First-principles data

- Ga4BP5 [R3m, #160]: PET-OMat-S (machine-learned potential) bulk modulus 84 GPa
- K2Sc2O2TeS [Pmm2], on the lattice of K2Ga2O2TeS: r²SCAN density of states within about 0.2 eV of the Fermi level 0.233 states/eV per atom
- MnMo7 [P4/mmm]: LDA magnetic moment 0.14 μB per atom
- PdMoTiHf [P4mm, #99], biaxial ε_∥ = +2.4%, (001) plane: GAM volume 17.8 Å³ per atom
- Rh2FeSe4 [P-1, #2]: r²SCAN volume 19.1 Å³ per atom
- ScMgSi6 [P4/mmm, #123]: SOGGA11 volume 17.2 Å³ per atom
- GaNiF5 [Immm, #71]: r²SCAN formation energy -2.53 eV per atom
- Li2Ba2SbBi [P-6m2, #187]: HSE06 electron effective mass 0.34 electron masses